Calculated properties

Nb4N3 (space group I4/mmm), interstitial F, F takes a site of N and pushes that atom out, under 1 bar each of HF and H2, if no compound forms; r2SCAN+rVV10 on rescaled r2SCAN geometries (remark: not checked against measurements; the lowest interstitial has a host atom off its site, which may take a high barrier to reach); log₁₀ solubility of F (F/host atomic ratio) at 100 °C -25.4; log₁₀ solubility of F (F/host atomic ratio) at 400 °C -15.9; log₁₀ solubility of F (F/host atomic ratio) at 800 °C -11.4
amorphous InGaZnO4 with 6.9 OH per nm², gain peak (mostly the umbrella of CH3 bonded to C) in the infrared difference spectrum (after less before, reacting groups only, field normal to the surface, 20 cm-1 line width) of the step O-H* + ZnEt2 → O-ZnEt* + C2H6, 1.2 nm² cell; r2SCAN+rVV10 (remark: such values missed their lab check in r2SCAN+rVV10; one small patch, and a learned potential made the glass; noisy force constants; the product may have lower forms); ω$_{harm}$ 1392 cm^-1
HfZrO4 (space group Pc), La on Hf's site next to a vacancy of O, polar orthorhombic phase, Hf and Zr in alternate (001) planes, charge -2, spin 1/2, on the O site with 2 Hf and 1 Zr at a mean 2.11 Å, about C1 symmetry, nucleus: Zr with 7 O at 2.00 to 2.29 Å, with the most spin; r2SCAN on HSE06 geometries (remark: not checked against measurements); C$_Q$(⁹¹Zr) -29.7 MHz
β-Si3N4(0001) with 6.0 F and 6.0 NH per nm², Al atom (bonded to O and 2 C, and to F of the surface) of intact adsorbed AlMe2(OiPr), coverage 0.67 per nm²; r2SCAN on r2SCAN+rVV10 geometries (remark: at best metastable, as a reacted form is lower); ground-state Bader charge of Al 2.35 e; QTAIM charge of Al in the presence of the core hole, including the hole's charge 2.56 e; Bader electrons gained by the adsorbate upon core-hole creation (overestimates the charge transfer) 0.09
c-In$_2$O$_3$, Ca$_\text{In}$, In site with O coordination number 6 and average bond distance 2.18 Å, supercell moment 2 μB for charge +1, 1 μB for charge 0; HSE06 hybrid DFT (remark: the same atoms are lower as another defect; from an extrapolated curve; such barriers missed their lab check, and real ones can be far lower); classical electron-capture energy barrier from the crossing of the configuration-coordinate curves, initial charge +1 0.18 eV; activation barrier for capture of an electron at charge +1, Marcus model 0.36 eV
the aqueous cleavage of the Si-N bond of Si(NH2)F2-NHSiH3 (a cluster model of silicon nitride) by HF with HCl, 3 further explicit waters, etchant at 1 mol/L, its parts already together, associative path; ωB97M-V/SMD//B3LYP-D4 (remark: this method missed its lab check; the change with temperature is unreliable; probably overstates the barrier, as another protonated group would leave first; ωB97M-V's Si-N barriers are far below those from measured etch rates); Gibbs energy of activation at 80 °C taken as the largest increase from the reactants or any preceding minimum 61.0 kJ/mol; log₁₀(k$_{TST}$/s⁻¹) per bond (80 °C, [preassociated etchant] = 1 M) 3.8
protonolysis reaction Ta(NH$_2$)Cl$_4$(g) + NH$_3$(g) → Ta(NH$_2$)$_2$Cl$_3$(g) + HCl(g); ωB97X-D3(BJ); activation entropy at 298 K and 1 bar relative to the separated reactants on the singlet surface -146.1 J/(mol K); zero-point energy of the singlet transition state relative to the separated reactants -5.0 kJ/mol
Si$_{0.5}$Ge$_{0.5}$(100)-(2×1) with one F per dimer atom, etch step (*Ge)(*Si)(*SiF)GeF + F(g) → (*Ge)(*Si)GeF2 + *SiF• (F• breaking the Ge-Si dimer bond, from the Ge side), at a site where one Ge atom starts bonded to F at 1.74, Si at 2.40, Si at 2.47, Ge at 2.44 Å, 1.22 nm² cell; rev-vdW-DF2//r2SCAN+rVV10 (remark: not checked against measurements; one random arrangement of the alloy); energy of reaction, separated reactants to product -3.38 eV